Compound, Symmetry, System, Functional, Remark, E_form [eV]
CuRh3, "I4/mmm, no. 139", "neutral rhodium vacancy (site 1 of 2), Cu-rich case, periodic cell with 32 atoms", DFT-r2SCAN, -, 2.32
Al4C5Ta2, "C2/m, no. 12", "neutral carbon vacancy (next to 3 Al and 3 Ta), pure-element reservoirs, 33-atom supercell", r2SCAN+SOC, doubtful: it includes the strain energy of another functional's geometry, 1.43
AlInSb2, "R3m, no. 160", "neutral indium vacancy (site 2 of 2), pure-element reservoirs, 32-atom supercell", DFT-r2SCAN, doubtful, 2.52
Cd4Mg2S3Se3, "P2/m, no. 10", "neutral cadmium vacancy (site 2 of 3), pure-element reservoirs, 24-atom supercell", SevenNet-l3i5 (machine-learned potential), -, 2.30
AlMo2W, "P4_2/mmc, no. 131", "neutral molybdenum antisite on the aluminum site, pure-element reservoirs, 32-atom supercell", DFT-r2SCAN, -, 1.84
PdAg8, I4/mmm, "neutral Ag vacancy (next to 10 Ag and 2 Pd), 27-atom cell, Pd-rich", DFT-HSE06, doubtful: it includes the strain energy of another functional's geometry, 0.92
GeNi5Pt3Si3, "Pm, no. 6", "neutral platinum vacancy (14-fold site), pure-element reservoirs, 24-atom supercell", DFT-HSE06, doubtful: it includes the strain energy of another functional's geometry, 1.87
GeW3, "Pm-3n, no. 223", "neutral germanium antisite on the tungsten site, W-rich case, periodic cell with 32 atoms", DFT-r2SCAN, -, 0.91
LuFe4Al8, I4/mmm, "neutral Al vacancy (14-fold site), 26-atom cell, from the pure elements", DFT-r2SCAN, -, 2.38
Sr2Mg2SiGe, P4mm, "neutral Mg-on-Ge antisite, 24-atom cell, from the pure elements", MACE-MPA-0 (machine-learned potential), -, 2.26
RhNiZn2, P4/mmm, "neutral Zn-on-Rh antisite, 32-atom cell, from the pure elements", DFT-HSE06, doubtful: it includes the strain energy of another functional's geometry, 1.15
Co2Ge5Ni2Si3, "Cm, no. 8", "neutral germanium vacancy (next to 2 Co, 2 Ge, 2 Ni and 5 Si), pure-element reservoirs, 36-atom supercell", DFT-r2SCAN, -, 1.13
Mg2NSnY, "P4/mmm, no. 123", "neutral yttrium vacancy, pure-element reservoirs, 30-atom supercell", DFT-PBEsol, -, 4.46
Sc2HfB6, P6/mmm, "neutral Sc vacancy, 27-atom cell, from the pure elements", r2SCAN+SOC, -, 5.29
CdNaS3Sb, "C2/c, no. 15", "neutral sulfur vacancy (6-fold site), pure-element reservoirs, 24-atom supercell", DFT-HSE06, doubtful: it includes the strain energy of another functional's geometry, 2.09
Cu7In, Fm-3m, "neutral In vacancy, 32-atom cell, In-rich", DFT-HSE06, doubtful: it includes the strain energy of another functional's geometry, 0.99
AlCoIrTi, "P4mm, no. 99", "neutral cobalt vacancy, pure-element reservoirs, 32-atom supercell", MACE-MPA-0 (machine-learned potential), -, 1.39
Co4Ni3Pt, "Pmma, no. 51", "neutral cobalt vacancy (site 2 of 2), pure-element reservoirs, 32-atom supercell", DFT-HSE06, doubtful: it includes the strain energy of another functional's geometry, 1.54
Au3Ba2SnZn4, "P-4m2, no. 115", "neutral zinc vacancy (site 3 of 3), pure-element reservoirs, 30-atom supercell", PET-MAD-S 1.6 (machine-learned potential), -, 0.54
Y2GaSi2, P4/mbm, "neutral Ga vacancy, 30-atom cell, from the pure elements", DFT-PBEsol, -, 1.39
BiCsNa2, "Pmmn, no. 59", "neutral sodium vacancy, pure-element reservoirs, 32-atom supercell", PET-OMat-S (machine-learned potential), -, 0.75
In5MgNi, "P4/mmm, no. 123", "neutral indium vacancy (11-fold site), pure-element reservoirs, 28-atom supercell", DFT-HSE06, doubtful: it includes the strain energy of another functional's geometry, 0.22
AgCa4Pt3, "R-3m, no. 166", "neutral calcium antisite on the silver site, pure-element reservoirs, 32-atom supercell", PET-MAD-S 1.6 (machine-learned potential), -, 0.65
Al6AsSb5, "Cm, no. 8", "neutral arsenic antisite on the aluminum site (site 5 of 6), pure-element reservoirs, 48-atom supercell", DFT-PBEsol, doubtful: it relaxed to a cell whose proportions differ from the given one's by over 8%, 1.43
Sn2Si9C, P3m1, "neutral Si interstitial, 36-atom cell, from the pure elements", DFT-HSE06, doubtful: it includes the strain energy of another functional's geometry, 2.33
GaIn7S3Se5, "P3m1, no. 156", "neutral sulfur vacancy (site 3 of 3), pure-element reservoirs, 48-atom supercell", DFT (LDA), doubtful: it includes the strain energy of another functional's geometry, 2.73
C3NbSiW, "P3m1, no. 156", "neutral niobium antisite on the silicon site, pure-element reservoirs, 24-atom supercell", MACE-MPA-0 (machine-learned potential), -, 0.89
Cu4Zn8Sn, C2/m, "neutral Sn-on-Cu antisite, 26-atom cell, from the pure elements", MACE-MPA-0 (machine-learned potential), -, 1.37
HfIn3Sc2, "P4/mmm, no. 123", "neutral scandium vacancy, pure-element reservoirs, 24-atom supercell", DFT-PBEsol, -, 1.44
CaPd2GeSi, P4/nmm, "neutral Pd vacancy (5-fold site), 30-atom cell, from the pure elements", r2SCAN+SOC, doubtful: it includes the strain energy of another functional's geometry, 1.57
AgMnPd14, "P4/mmm, no. 123", "neutral oxygen in an interstitial position, pure-element reservoirs, 32-atom supercell", DFT-r2SCAN, -, 0.71
Ga6AlAs4Sb3, P1, "neutral Ga-on-As antisite (site 3 of 4), 28-atom cell, from the pure elements", DFT-PBEsol, doubtful, 1.54